Calculated properties

At the TASK level, interstitial O near the interface of amorphous ZrO2 on amorphous Al2O3 (2.7 Å into the amorphous Al2O3 from interface 1, bonded to 1 Al + 1 O at charge +2, bonded to 2 Al + 1 Zr at charge -2) (remark: one site in one model; one charge is only metastable; not converged with the cell's size; its depth differs with its charge; the same calculation in HSE06 missed its lab check) shows an E(0/-1) − EV, with EV of amorphous ZrO2 of -0.04 eV.